Calculated properties

* BiWSbO6 in #5: HSE06 calculated least direct gap 3.37 eV, calculated band gap with spin-orbit coupling 2.95 eV
* Pd3In2As in Cmcm: r²SCAN formation energy -0.5 eV/atom
* LiBC (lithium borocarbide) in #194, (0001)-oriented surface: r²SCAN surface energy 1.2 J/m2
* Mo2Be3B2 in #65: r²SCAN formation energy -0.2 eV/atom
* Ti3NbSi3 in Pm-3m: r²SCAN net magnetic moment 0.0 μB/atom
* CuSi in Immm, (001) surface: r²SCAN work function 4.0 eV
* ZrPtSi in #62: r²SCAN mean linear thermal expansion at 300 K in the full quasi-harmonic approximation by r2SCAN 8.5 10⁻⁶/K, share of the positive part of the expansion at 300 K that modes with a negative Grüneisen parameter cancel, by r2SCAN 0.00 %
* MgHgSnSe4 in I-4: r2SCAN+rVV10 formation energy -0.6 eV/atom
* CdGaSnSb3(001) surface in #44: r2SCAN+rVV10 surface energy 0.5 J/m2
* Ba3ZnO4 in I4/mcm: r2SCAN+rVV10 formation energy -2.4 eV/atom
* Cs3Sr2Br7 in #139: HSE06 calculated band gap 5.3 eV
* C15 YFe2(331) surface: r2SCAN+rVV10 surface energy 1.8 J/m2
* In2GeSe4 in #12: r2SCAN+rVV10 bulk modulus 52 GPa
* ZrNb2C2(011) surface in #71: r²SCAN surface energy 2.5 J/m2
* PbZrS3 in #62: HSE06 calculated band gap 2.0 eV
* orthorhombic palladium monogermanide, rich: Ge: r²SCAN surface energy of the lowest termination of the easiest face at the Ge-rich limit 0.96 J/m²
* La2Ni4GaGe3 in #115: r²SCAN volume 17 Å³/atom
* Pd4CuSb in Cmmm: r²SCAN formation energy -0.3 eV/atom
* Co5Al6(011) surface in #71: r²SCAN work function 4.0 eV
* FeIn(BO3)2 in #148, gap: HSE06, wavelength: 589, thickness: 500: r2SCAN+U with independent particles and HSE06's gap absorption coefficient at 589 nm 0.00 per μm, limiting solar efficiency of a film 500 nm thick 0.3 %, electronic permittivity by independent particles 3.63, Abbe number 25.4
* Sr2GaO3Br in #129: r²SCAN net magnetic moment 0.0 μB/atom
* PbRu3O8 in #71: r²SCAN formation energy -1.1 eV/atom
* MgTi4N2 in #63: r²SCAN density 4.44 g/cm³, energy above competing phases 225 meV/atom, cohesive energy 5.31 eV/atom, states at Fermi level 0.39 per eV per atom
* Al5Ge in Cmmm, (021) surface: r²SCAN work function 4.2 eV
* spinel nickel cobalt sulphide: r²SCAN formation energy -0.5 eV/atom
* BaRh3Si2(011) surface in #74: r²SCAN surface energy 1.4 J/m2
* Sc4GeN3 in #194, neutral missing nitrogen atom, N-rich chemical potentials: r²SCAN formation energy 4.8 eV
* cubic vanadium monocarbide, treated as non-magnetic: r²SCAN density 5.87 g/cm³, cohesive energy 6.67 eV/atom, states at Fermi level 0.536 per eV per atom; vs experiment: VC (Fm-3m): density 5.77 g/cm³ (specific gravity); VC (cubic, Fm-3m): cohesive energy 6.9 eV per atom (atomization energy from thermochemical data at 298 K)
* Rh2Pt in Pnma, (210) surface: r²SCAN surface energy 2.0 J/m2
* Fe3Co in P4/mmm: r2SCAN+rVV10 calculated band gap 0.0 eV
* Hf3SiC in #63: r²SCAN lowest plasma frequency of any direction 3.21 eV, highest plasma frequency of any direction 5.28 eV, plasma frequency along a 5.28 eV, plasma frequency along b 3.21 eV, plasma frequency along c 3.29 eV, root-mean-square Fermi velocity 4.66 10⁵ m/s
* Sc2SnSb in #63: r2SCAN+rVV10 elongation of the equilibrium shape 1.03, flatness of the equilibrium shape 1.012, share of the equilibrium shape on its main form of face 69 %, mean surface energy of the equilibrium shape 0.84 J/m², formation energy of a 5 nm particle -0.724 eV per atom, sphericity of the equilibrium shape 0.84